Simulation summary

B2 YCu(110) surface, 9.8 Å thick film / DFT-r2SCAN / E_vac − E_F 3.25 eV
NaLi3Ga4S8 (space group P-4) / DFT-PBEsol / hole effective mass m_h* harmonically averaged over directions 0.599 mₑ